Relaxed structures from a DFT study of these cases:
- an O vacancy with added F near the interface of Al2SiO5 on GaN(0001)
- an O vacancy near the interface of Al2SiO5 on GaN(0001)

They can include metastable forms and reference structures, such as a clean host or a free molecule. Learned potentials proposed many of the starting structures, and made any amorphous part.

A periodic cell (Al30FGa75H4N75O75Si15, net moment 1 μB), relaxed in r2SCAN:
275
Lattice="11.4785 0 0 -0.4415 11.47 0 0.5053 -0.5656 23.5528" pbc="T T T"
N 3.591 0.921 0.01
N 0.465 1.657 0.045
N 7.234 8.598 0.017
N 1.001 10.134 0.023
N 2.683 3.959 0.065
N 8.067 5.55 0.071
N 10.279 7.842 0.05
N 9.382 10.864 0.065
Ga 8.459 0.721 0.51
Ga 5.388 1.492 0.495
Ga 3.635 7.533 0.539
Ga 10.683 2.998 0.645
Ga 7.569 3.728 0.557
Ga 4.495 4.507 0.565
Ga 1.405 5.279 0.625
Ga 9.866 5.991 0.616
Ga 6.685 6.821 0.612
Ga 5.85 9.836 0.556
Ga 2.826 10.554 0.59
Ga 2.242 2.182 0.682
Ga 0.585 8.339 0.658
Ga 8.924 9.082 0.725
Ga -0.333 11.375 0.718
N 8.473 0.683 2.479
N 5.396 1.444 2.467
N 7.595 3.737 2.512
N 4.507 4.499 2.527
N 3.611 7.554 2.507
N 5.844 9.876 2.513
N 2.76 10.611 2.541
N 2.292 2.188 2.601
N 10.69 2.978 2.582
N 1.422 5.293 2.564
N 9.824 6.035 2.559
N 6.711 6.805 2.558
N 0.562 8.328 2.576
N 8.943 9.093 2.631
N -0.345 11.372 2.627
Ga 6.714 0.184 3.168
Ga 3.646 0.921 3.195
Ga 8.91 2.464 3.179
Ga 5.829 3.226 3.163
Ga 2.749 3.992 3.192
Ga 11.139 4.762 3.22
Ga 8.04 5.523 3.181
Ga 4.942 6.281 3.175
Ga 1.881 7.056 3.232
Ga 10.272 7.811 3.234
Ga 7.15 8.588 3.206
Ga 4.08 9.336 3.178
Ga 1.006 10.112 3.239
Ga 9.351 10.892 3.231
Ga 0.528 1.697 3.251
N 6.721 0.177 5.127
N 3.632 0.926 5.15
N 8.925 2.46 5.131
N 5.832 3.228 5.117
N 2.743 3.986 5.146
N 8.048 5.523 5.134
N 4.946 6.286 5.126
N 4.072 9.344 5.136
N 0.539 1.69 5.193
N 11.145 4.756 5.159
N 1.871 7.058 5.172
N 10.271 7.824 5.175
N 7.158 8.588 5.153
N 0.991 10.115 5.182
N 9.367 10.884 5.172
Ga 11.575 -0.095 5.836
Ga 8.483 0.685 5.796
Ga 5.393 1.451 5.778
Ga 2.312 2.205 5.813
Ga 10.688 2.973 5.793
Ga 7.597 3.734 5.767
Ga 4.51 4.505 5.775
Ga 1.433 5.267 5.799
Ga 9.817 6.033 5.782
Ga 6.708 6.796 5.772
Ga 3.644 7.564 5.8
Ga 0.558 8.337 5.832
Ga 8.926 9.094 5.8
Ga 5.83 9.862 5.79
Ga 2.758 10.614 5.822
N 8.498 0.684 7.747
N 5.382 1.459 7.727
N 10.697 2.974 7.743
N 7.601 3.731 7.722
N 4.502 4.509 7.727
N 1.437 5.273 7.747
N 9.832 6.036 7.725
N 6.704 6.794 7.722
N 3.645 7.56 7.745
N 5.826 9.865 7.745
N 11.568 -0.1 7.802
N 2.305 2.201 7.783
N 0.569 8.353 7.786
N 8.932 9.089 7.754
N 2.749 10.611 7.787
Ga 6.716 0.193 8.346
Ga 8.052 5.531 8.313
Ga 3.641 0.919 8.412
Ga 0.524 1.693 8.4
Ga 8.936 2.471 8.376
Ga 5.822 3.245 8.364
Ga 2.753 4 8.396
Ga 11.153 4.756 8.364
Ga 4.944 6.277 8.404
Ga 1.891 7.055 8.398
Ga 10.276 7.821 8.373
Ga 7.155 8.577 8.364
Ga 4.07 9.324 8.432
Ga 9.349 10.863 8.432
Ga 0.992 10.134 8.479
N 8.076 5.546 10.242
N 6.711 0.223 10.273
N 8.948 2.488 10.341
N 5.815 3.262 10.315
N 11.169 4.753 10.319
N 1.902 7.051 10.336
N 10.312 7.811 10.316
N 7.147 8.564 10.306
N 3.64 0.911 10.387
N 0.503 1.688 10.37
N 2.743 4 10.37
N 4.94 6.256 10.365
N 4.072 9.295 10.389
N 9.31 10.851 10.419
N 0.983 10.165 10.503
Ga 5.403 1.463 10.939
Ga 2.289 2.199 10.89
Ga 7.599 3.792 10.854
Ga 9.832 6.037 10.861
Ga 6.718 6.776 10.892
Ga 5.848 9.88 10.896
Ga 8.439 0.711 10.964
Ga 10.699 3.003 10.982
Ga 4.501 4.504 11.046
Ga 1.436 5.296 10.965
Ga 0.588 8.319 10.955
Ga 8.911 9.012 11.016
Ga 11.489 -0.069 11.057
Ga 3.647 7.52 11.122
Ga 2.819 10.59 11.121
H 9.004 8.639 12.498
O 6.015 10.332 12.611
O 7.573 3.835 12.708
O 9.793 5.68 12.715
O 6.837 6.409 12.684
O 8.342 1.088 12.839
O 5.451 1.818 12.805
O 2.237 2.09 12.759
O 0.983 8.181 12.776
O 11.089 0.375 12.919
O 11.101 3.162 12.899
O 4.16 4.167 12.928
O 1.191 5.46 12.875
O 3.586 7.08 12.91
O 3.309 10.459 12.897
Al 7.107 2.266 13.407
Al 0.616 1.783 13.52
Al 11.144 4.838 13.492
Al 8.189 5.429 13.511
Al 3.866 2.252 13.606
Al 2.152 6.677 13.787
Al 9.507 0.194 13.883
O 8.145 10.103 14.027
Si 6.457 10.085 14.1
Si 0.563 8.834 14.196
Al 6.347 7.053 14.279
Si 2.873 10.816 14.387
Si 4.276 4.779 14.455
O 10.504 8.879 14.491
O 1.333 10.226 14.458
O 8.124 7.035 14.626
O 3.468 0.914 14.674
O 5.953 8.661 14.651
Al 8.837 8.633 14.84
O 8.753 4.483 14.896
O 5.556 5.614 14.864
O 7.102 2.424 15.08
O 4.089 3.265 15.149
O 2.945 5.521 15.115
O 1.174 7.561 15.103
O 6.477 -0.264 15.155
O 0.791 1.742 15.196
O 11.195 5.264 15.276
O 9.731 0.77 15.464
O 3.553 10.289 15.853
Si 9.766 4.774 16.039
Al 0.105 6.773 16.43
O 8.639 9.212 16.426
Al 5.61 -0.371 16.637
Al 1.069 0.85 16.582
Si 6.675 2.457 16.574
Al 3.649 2.396 16.74
O 5.316 1.529 16.849
O 10.106 3.4 16.895
O 0.76 10.6 16.895
Al 9.496 1.378 17.006
O 1.745 3.53 16.991
Al 2.763 5.04 16.959
O 9.696 6.132 16.966
O 6.6 3.906 17.234
O 2.693 0.997 17.319
O 1.464 6.194 17.434
O 11.168 8.156 17.421
Al 2.658 10.657 17.4
O 7.781 1.622 17.516
Al 11.706 3.258 17.744
O 3.903 6.636 17.712
O 6.53 10.117 17.742
O 3.997 3.893 17.755
O 6.702 6.778 17.787
Si 8.147 9.704 17.825
O 11.305 1.405 17.895
Si 0.389 9.44 17.982
O 9.364 -0.274 18.221
Al 8.438 6.752 18.225
O 2.027 9.075 18.209
O 4.217 10.816 18.217
Al 2.417 7.346 18.434
Al 5.547 4.082 18.604
Si 5.311 6.913 18.56
O 8.439 8.456 18.835
Al 10.741 0.155 19.248
O 11.321 4.099 19.233
Al 5.459 10.093 19.212
O 11.23 10.196 19.223
O 8.825 5.323 19.274
O 4.959 8.317 19.336
Al 7.54 1.72 19.364
O 9.157 2.545 19.444
O 6.21 2.816 19.634
O 5.349 5.586 19.601
Si 9.732 4.088 19.67
O 7.108 0.067 19.922
O 2.138 6.975 20.056
O 10.677 0.899 20.901
O 5.352 10.076 21.081
O 1.759 -0.382 21.278
O 7.659 1.922 21.334
O 1.416 2.542 21.279
O 10.078 3.818 21.305
O 2.3 4.716 21.271
O 9.387 7.295 21.275
O 6.33 7.491 21.338
O 2.946 9.03 21.344
O 8.036 9.856 21.322
O 4.617 2.683 21.39
O 0.267 8.622 21.428
Si 6.261 2.926 21.51
Al 0.425 4.151 21.528
O 6.796 4.454 21.473
Al 5.757 5.83 21.491
O 0.321 6.045 21.459
Si 2.091 6.313 21.498
F 4.059 6.671 21.458
Al 4.635 8.502 21.506
Si 6.772 10.837 21.47
Al 9.424 2.123 21.55
Al 7.923 8.144 21.681
Al 0.83 0.967 21.752
Al 3.04 3.204 21.779
Si 1.543 9.591 21.81
Si 10.851 7.346 21.87
H 4.049 0.351 22.541
H 8.54 4.98 22.604
H 9.884 10.233 22.598
N 7.185 -0.339 23.244
N 2.303 6.531 23.303
N 9.464 1.928 23.43
N 6.313 2.692 23.396
N 5.45 5.709 23.45
N 11.686 4.166 23.473
N 4.632 8.722 23.458

A periodic cell (Al30FGa75H4N75O75Si15, charge +1), relaxed in r2SCAN:
275
Lattice="11.4785 0 0 -0.4415 11.47 0 0.5053 -0.5656 23.5528" pbc="T T T"
N 3.628 0.877 0.047
N 0.502 1.619 0.048
N 11.234 4.699 0.001
N 1.056 10.096 0.024
N 2.734 3.911 0.091
N 8.112 5.514 0.088
N 10.336 7.808 0.054
N 9.424 10.831 0.076
N 4.968 6.242 0.312
Ga 8.491 0.675 0.518
Ga 5.417 1.439 0.539
Ga 7.606 3.704 0.599
Ga 9.91 5.971 0.642
Ga 6.704 6.793 0.608
Ga 3.676 7.499 0.613
Ga 5.898 9.781 0.564
Ga 2.878 10.506 0.592
Ga 2.276 2.147 0.704
Ga 10.714 2.951 0.659
Ga 4.517 4.492 0.669
Ga 1.478 5.25 0.662
Ga 0.639 8.299 0.667
Ga 8.964 9.04 0.713
Ga -0.286 11.335 0.716
N 8.5 0.655 2.49
N 5.43 1.405 2.503
N 7.627 3.714 2.547
N 5.878 9.846 2.524
N 2.312 2.159 2.625
N 10.716 2.946 2.599
N 4.521 4.43 2.633
N 1.462 5.269 2.601
N 9.861 6.011 2.583
N 6.787 6.795 2.6
N 3.61 7.569 2.596
N 0.586 8.306 2.591
N 8.976 9.072 2.626
N 2.792 10.59 2.551
N -0.312 11.344 2.631
Ga 4.978 6.266 3.113
Ga 6.746 0.147 3.183
Ga 3.668 0.896 3.207
Ga 8.938 2.437 3.19
Ga 5.861 3.191 3.199
Ga 2.767 3.958 3.238
Ga 11.173 4.737 3.226
Ga 8.076 5.508 3.204
Ga 10.299 7.793 3.239
Ga 7.19 8.563 3.219
Ga 4.108 9.324 3.208
Ga 1.038 10.086 3.242
Ga 9.383 10.865 3.225
Ga 0.552 1.665 3.26
Ga 1.9 7.04 3.27
N 6.743 0.161 5.142
N 8.946 2.444 5.143
N 4.965 6.278 5.116
N 3.647 0.913 5.164
N 0.555 1.675 5.204
N 5.859 3.208 5.151
N 2.75 3.969 5.187
N 11.161 4.742 5.17
N 8.072 5.506 5.16
N 1.879 7.045 5.208
N 10.288 7.814 5.185
N 7.179 8.583 5.17
N 4.094 9.343 5.165
N 1.01 10.103 5.19
N 9.388 10.871 5.171
Ga 11.593 -0.108 5.836
Ga 8.506 0.67 5.797
Ga 5.409 1.435 5.783
Ga 2.326 2.189 5.826
Ga 10.707 2.961 5.795
Ga 7.621 3.72 5.777
Ga 4.529 4.504 5.763
Ga 1.443 5.255 5.815
Ga 9.837 6.023 5.788
Ga 6.72 6.784 5.759
Ga 3.667 7.548 5.794
Ga 0.572 8.329 5.844
Ga 8.944 9.084 5.802
Ga 5.851 9.85 5.803
Ga 2.774 10.604 5.83
N 8.512 0.68 7.748
N 5.388 1.453 7.728
N 10.707 2.974 7.746
N 7.613 3.728 7.731
N 4.507 4.509 7.725
N 9.842 6.038 7.735
N 6.713 6.793 7.717
N 3.651 7.56 7.75
N 11.576 -0.1 7.805
N 2.311 2.196 7.795
N 1.438 5.272 7.76
N 0.575 8.357 7.801
N 8.942 9.089 7.756
N 5.835 9.861 7.757
N 2.756 10.611 7.794
Ga 6.726 0.194 8.335
Ga 5.826 3.243 8.345
Ga 8.057 5.534 8.305
Ga 3.648 0.918 8.411
Ga 0.527 1.695 8.402
Ga 8.948 2.47 8.373
Ga 2.756 4.003 8.391
Ga 11.157 4.755 8.369
Ga 4.954 6.278 8.391
Ga 1.897 7.053 8.398
Ga 10.28 7.824 8.375
Ga 7.166 8.572 8.358
Ga 4.074 9.324 8.429
Ga 9.359 10.86 8.429
Ga 1.001 10.139 8.48
N 8.069 5.557 10.237
N 6.714 0.234 10.255
N 8.951 2.497 10.337
N 5.808 3.267 10.294
N 11.16 4.762 10.324
N 1.892 7.057 10.34
N 10.301 7.828 10.324
N 7.15 8.57 10.303
N 3.638 0.922 10.382
N 0.496 1.705 10.374
N 2.726 4.013 10.366
N 4.942 6.266 10.356
N 4.065 9.309 10.395
N 9.314 10.856 10.418
N 0.986 10.186 10.502
Ga 7.59 3.797 10.82
Ga 9.826 6.049 10.849
Ga 8.441 0.717 10.944
Ga 5.405 1.471 10.916
Ga 2.285 2.209 10.878
Ga 6.714 6.786 10.887
Ga 0.584 8.338 10.937
Ga 5.848 9.889 10.867
Ga 10.692 3.02 10.995
Ga 4.494 4.512 11.012
Ga 1.417 5.305 10.98
Ga 8.904 9.025 11.015
Ga 11.488 -0.052 11.053
Ga 3.644 7.526 11.099
Ga 2.821 10.611 11.129
H 8.984 8.677 12.522
O 6.055 10.366 12.569
O 2.235 2.079 12.75
O 7.529 3.853 12.675
O 9.761 5.724 12.703
O 6.859 6.472 12.693
O 8.351 1.109 12.807
O 5.449 1.83 12.784
O 0.962 8.249 12.76
O 11.079 0.405 12.908
O 11.089 3.202 12.923
O 4.131 4.189 12.876
O 1.12 5.509 12.897
O 3.572 7.095 12.885
O 3.317 10.575 12.917
Al 7.107 2.273 13.371
Al 0.61 1.81 13.517
Al 11.071 4.883 13.543
Al 8.156 5.431 13.459
Al 3.867 2.279 13.559
Al 2.142 6.708 13.757
Al 9.503 0.25 13.879
Si 6.415 10.116 14.073
O 8.117 10.168 14.082
Si 0.572 8.918 14.174
Al 6.337 7.073 14.303
Si 4.241 4.807 14.403
O 1.315 10.319 14.441
Si 2.861 10.892 14.411
O 10.517 8.945 14.529
O 5.922 8.685 14.597
O 3.491 0.995 14.737
O 8.121 7.067 14.68
Al 8.837 8.679 14.734
O 8.758 4.49 14.812
O 5.52 5.634 14.812
O 7.23 2.309 15.045
O 6.376 -0.258 15.114
O 4.112 3.289 15.076
O 2.892 5.515 15.066
O 1.239 7.655 15.069
O 0.803 1.744 15.185
O 11.052 5.439 15.352
O 9.753 0.743 15.483
O 3.497 10.319 15.868
Si 9.607 4.837 16.076
Al 0.234 6.855 16.35
Si 6.711 2.42 16.509
O 8.502 8.997 16.457
Al 5.554 -0.365 16.628
Al 1.035 0.92 16.622
Al 3.7 2.293 16.572
O 5.343 1.505 16.794
O 9.996 3.4 16.817
Al 2.678 5.009 16.918
O 0.711 10.645 16.922
Al 9.485 1.5 16.96
O 1.552 3.625 16.968
O 6.55 3.917 17.012
O 9.305 6.043 17.098
O 6.507 7.106 17.219
O 2.678 1.024 17.311
O 11.066 8.172 17.305
O 1.441 6.236 17.432
Al 8.221 7.394 17.399
Al 2.597 10.67 17.428
O 7.788 1.671 17.534
O 3.913 3.826 17.616
O 3.829 6.596 17.608
Al 11.555 3.354 17.748
O 6.479 10.277 17.674
Si 8.07 9.863 17.8
O 11.259 1.474 17.911
Si 0.31 9.431 17.95
O 9.365 -0.23 18.139
Si 5.293 6.988 18.24
O 1.94 9.048 18.19
O 4.165 10.806 18.233
Al 5.492 4.016 18.377
Al 2.421 7.338 18.452
O 8.222 8.584 18.781
O 11.057 4.307 19.106
Al 10.713 0.18 19.238
O 5.652 5.629 19.156
O 4.966 8.288 19.163
Al 5.431 10.058 19.196
O 11.126 10.162 19.194
Al 7.466 1.767 19.405
O 9.15 2.484 19.522
O 6.144 2.865 19.49
Si 9.624 4.065 19.813
O 8.435 5.12 19.78
O 7.096 0.072 19.978
O 2.209 6.911 20.059
Al 6.88 5.667 20.481
O 10.701 0.858 20.915
O 5.481 9.866 21.045
O 6.601 7.291 21.11
O 1.8 -0.423 21.266
O 1.458 2.523 21.306
O 2.41 4.66 21.309
O 9.507 7.282 21.252
O 3.031 8.995 21.346
O 8.141 9.862 21.334
O 7.615 2.009 21.352
O 4.652 2.399 21.447
O 10.197 3.72 21.359
O 0.357 8.579 21.417
O 0.436 5.989 21.502
Si 2.318 6.274 21.522
F 4.096 6.613 21.487
Al 4.691 8.331 21.538
Si 6.814 10.751 21.474
Al 9.428 2.067 21.566
O 6.495 4.445 21.596
Al 8.04 8.13 21.641
Al 0.871 0.933 21.747
Si 6.201 2.886 21.707
Al 0.515 4.141 21.657
Al 3.131 3.138 21.8
Si 1.618 9.553 21.805
Si 10.964 7.291 21.865
H 4.1 0.346 22.579
H 8.619 4.943 22.623
H 9.919 10.208 22.609
N 7.209 -0.383 23.242
N 9.477 1.884 23.45
N 2.373 6.489 23.355
N 6.333 2.655 23.507
N 7.782 8.003 23.535
N 4.691 8.666 23.467

A periodic cell (Al30FGa75H4N75O75Si15, charge +1), relaxed in r2SCAN:
275
Lattice="11.4785 0 0 -0.4415 11.47 0 0.5053 -0.5656 23.5528" pbc="T T T"
N 3.588 0.919 0.023
N 7.231 8.598 0.028
N 0.997 10.132 0.035
N 0.462 1.656 0.054
N 2.68 3.957 0.073
N 8.062 5.55 0.084
N 10.278 7.84 0.061
N 9.378 10.863 0.077
Ga 8.457 0.72 0.517
Ga 5.384 1.49 0.506
Ga 3.634 7.532 0.542
Ga 10.679 2.998 0.646
Ga 7.565 3.726 0.561
Ga 4.492 4.505 0.572
Ga 1.4 5.276 0.626
Ga 9.864 5.989 0.618
Ga 6.681 6.821 0.618
Ga 5.847 9.832 0.561
Ga 2.822 10.551 0.594
Ga 2.238 2.182 0.688
Ga 0.582 8.337 0.664
Ga 8.922 9.079 0.731
Ga -0.335 11.375 0.723
N 8.47 0.681 2.488
N 5.393 1.441 2.478
N 7.592 3.734 2.519
N 4.504 4.496 2.536
N 3.609 7.552 2.514
N 5.841 9.874 2.52
N 2.757 10.61 2.548
N 2.289 2.186 2.608
N 10.687 2.976 2.587
N 1.419 5.291 2.568
N 9.822 6.032 2.565
N 6.708 6.804 2.566
N 0.56 8.326 2.584
N 8.941 9.091 2.638
N -0.347 11.37 2.634
Ga 6.711 0.181 3.175
Ga 3.642 0.919 3.2
Ga 8.908 2.463 3.182
Ga 5.827 3.225 3.167
Ga 2.746 3.991 3.195
Ga 11.137 4.76 3.222
Ga 8.037 5.521 3.183
Ga 4.939 6.279 3.179
Ga 1.879 7.053 3.236
Ga 10.269 7.809 3.237
Ga 7.148 8.586 3.209
Ga 4.077 9.334 3.181
Ga 1.003 10.111 3.242
Ga 9.348 10.89 3.234
Ga 0.525 1.695 3.254
N 6.717 0.176 5.132
N 8.922 2.459 5.133
N 5.829 3.227 5.121
N 2.74 3.984 5.148
N 8.044 5.522 5.136
N 4.942 6.285 5.129
N 4.069 9.343 5.138
N 3.629 0.924 5.154
N 0.536 1.69 5.195
N 11.142 4.754 5.16
N 1.868 7.056 5.175
N 10.268 7.823 5.177
N 7.154 8.587 5.155
N 0.988 10.114 5.184
N 9.363 10.884 5.174
Ga 11.572 -0.096 5.837
Ga 8.481 0.684 5.8
Ga 5.39 1.45 5.782
Ga 2.309 2.204 5.816
Ga 10.685 2.972 5.795
Ga 7.595 3.733 5.77
Ga 4.506 4.504 5.778
Ga 1.43 5.265 5.802
Ga 9.815 6.031 5.783
Ga 6.705 6.794 5.774
Ga 3.641 7.562 5.804
Ga 0.555 8.336 5.834
Ga 8.923 9.093 5.802
Ga 5.827 9.86 5.794
Ga 2.755 10.613 5.825
N 8.496 0.682 7.747
N 5.38 1.458 7.728
N 10.695 2.972 7.742
N 7.599 3.728 7.722
N 4.5 4.506 7.727
N 1.434 5.27 7.747
N 9.83 6.033 7.723
N 6.702 6.791 7.721
N 3.643 7.558 7.746
N 5.824 9.863 7.745
N 11.566 -0.102 7.8
N 2.304 2.199 7.783
N 0.567 8.351 7.785
N 8.929 9.087 7.752
N 2.747 10.609 7.787
Ga 6.714 0.192 8.349
Ga 8.05 5.529 8.315
Ga 3.639 0.917 8.415
Ga 0.521 1.692 8.401
Ga 8.934 2.469 8.38
Ga 5.82 3.244 8.368
Ga 2.751 4 8.401
Ga 11.15 4.755 8.367
Ga 4.942 6.275 8.407
Ga 1.889 7.052 8.4
Ga 10.273 7.818 8.373
Ga 7.153 8.574 8.367
Ga 4.068 9.322 8.435
Ga 9.347 10.861 8.432
Ga 0.99 10.132 8.48
N 8.073 5.544 10.241
N 6.709 0.221 10.272
N 8.947 2.486 10.341
N 5.813 3.261 10.316
N 11.167 4.751 10.318
N 1.897 7.049 10.334
N 10.307 7.808 10.311
N 7.143 8.563 10.306
N 3.638 0.91 10.385
N 0.502 1.688 10.366
N 2.74 4 10.371
N 4.937 6.254 10.365
N 4.069 9.294 10.389
N 9.308 10.851 10.413
N 0.98 10.165 10.496
Ga 5.402 1.461 10.942
Ga 2.287 2.199 10.893
Ga 7.597 3.791 10.86
Ga 9.83 6.035 10.865
Ga 6.717 6.773 10.896
Ga 5.845 9.878 10.901
Ga 8.437 0.708 10.966
Ga 10.697 3.002 10.986
Ga 1.432 5.295 10.971
Ga 0.583 8.317 10.956
Ga 8.908 9.011 11.015
Ga 11.486 -0.069 11.055
Ga 4.5 4.503 11.054
Ga 3.642 7.518 11.123
Ga 2.816 10.589 11.123
H 9.012 8.646 12.496
O 6.02 10.335 12.612
O 7.575 3.828 12.711
O 9.791 5.674 12.713
O 6.837 6.401 12.684
O 8.346 1.08 12.838
O 5.454 1.814 12.805
O 2.239 2.081 12.758
O 0.972 8.186 12.77
O 11.092 0.37 12.912
O 11.104 3.158 12.895
O 4.159 4.162 12.93
O 1.186 5.456 12.876
O 3.579 7.073 12.906
O 3.305 10.457 12.895
Al 7.111 2.257 13.413
Al 0.618 1.778 13.523
Al 11.139 4.834 13.502
Al 8.191 5.423 13.518
Al 3.868 2.243 13.609
Al 2.156 6.663 13.797
Al 9.51 0.183 13.884
O 8.148 10.093 14.031
Si 6.46 10.079 14.101
Si 0.562 8.829 14.197
Al 6.347 7.047 14.281
Si 2.874 10.809 14.391
Si 4.279 4.77 14.46
O 10.504 8.87 14.5
O 1.335 10.219 14.462
O 8.123 7.028 14.626
O 5.948 8.655 14.644
O 3.472 0.906 14.676
O 8.769 4.475 14.896
O 5.56 5.606 14.864
Al 8.839 8.623 14.851
O 7.114 2.418 15.085
O 2.946 5.51 15.12
O 1.178 7.555 15.099
O 6.483 -0.271 15.158
O 0.795 1.744 15.198
O 4.097 3.255 15.15
O 11.196 5.267 15.283
O 9.736 0.767 15.461
O 3.557 10.285 15.856
Si 9.769 4.775 16.052
Al 0.106 6.777 16.431
O 8.631 9.197 16.437
Al 5.616 -0.384 16.641
Al 1.081 0.87 16.595
Si 6.69 2.454 16.581
Al 3.679 2.385 16.743
O 5.334 1.521 16.856
O 10.103 3.41 16.925
O 0.765 10.616 16.906
Al 9.504 1.361 17.009
O 1.725 3.536 17.018
Al 2.753 5.031 16.969
O 9.692 6.135 16.975
O 6.608 3.901 17.244
O 2.707 1.004 17.324
O 1.462 6.198 17.441
O 11.169 8.166 17.414
Al 2.66 10.658 17.403
O 7.797 1.623 17.528
O 3.903 6.638 17.729
Al 11.695 3.265 17.78
O 4.001 3.889 17.752
O 6.698 6.78 17.803
Si 8.146 9.697 17.835
O 6.529 10.113 17.75
O 11.301 1.407 17.91
Si 0.392 9.446 17.982
O 9.368 -0.281 18.224
Al 8.436 6.754 18.233
O 2.027 9.077 18.213
O 4.219 10.812 18.221
Al 2.413 7.347 18.442
Al 5.549 4.082 18.608
Si 5.308 6.913 18.577
O 8.436 8.456 18.854
Al 5.459 10.095 19.222
O 11.235 10.193 19.232
Al 10.743 0.148 19.257
O 11.316 4.092 19.286
O 8.82 5.328 19.289
Al 7.534 1.713 19.369
O 4.96 8.317 19.364
O 9.143 2.547 19.489
O 6.207 2.813 19.647
O 5.348 5.581 19.615
Si 9.717 4.094 19.701
O 7.11 0.058 19.927
O 2.136 6.978 20.067
O 10.673 0.895 20.912
O 5.349 10.083 21.098
O 1.759 -0.381 21.294
O 1.412 2.54 21.29
O 10.059 3.826 21.336
O 2.3 4.715 21.279
O 9.385 7.293 21.291
O 8.035 9.862 21.344
O 7.64 1.895 21.358
O 4.612 2.667 21.406
O 6.329 7.487 21.355
O 0.262 8.624 21.443
O 2.944 9.026 21.362
Al 9.411 2.122 21.55
Si 6.253 2.916 21.518
Al 0.417 4.15 21.514
O 6.792 4.442 21.491
Al 5.758 5.824 21.496
O 0.323 6.046 21.472
Si 2.093 6.311 21.506
F 4.055 6.666 21.473
Al 4.635 8.5 21.503
Si 6.77 10.841 21.483
Al 7.921 8.146 21.686
Al 0.825 0.966 21.758
Al 3.036 3.202 21.785
Si 1.541 9.59 21.819
Si 10.85 7.346 21.879
H 4.047 0.35 22.555
H 8.536 4.978 22.617
H 9.878 10.232 22.61
N 7.182 -0.343 23.265
N 2.302 6.527 23.318
N 9.458 1.925 23.438
N 6.308 2.688 23.413
N 11.682 4.164 23.477
N 5.448 5.706 23.462
N 4.629 8.721 23.468
